1. O vacancy in the near-interface region of SiO2 on polar-face 4H-SiC, 3.4 Å into the a-SiO2 from interface 1, (0001) Si face of 4H-SiC in contact with SiO2, bonded to 2 Si: HSE06 (remark: one site in one model; a metastable level; this method missed its lab check) transition level above valence band of 4H-SiC (+2/+1) 1.18 eV, transition level below conduction band of 4H-SiC (+2/+1) 1.95 eV, transition level above valence band of amorphous SiO2 (+2/+1) 3.49 eV, transition level below conduction band of amorphous SiO2 (+2/+1) 3.98 eV, transition level above valence band of 4H-SiC (+1/0) 0.62 eV, transition level below conduction band of 4H-SiC (+1/0) 2.51 eV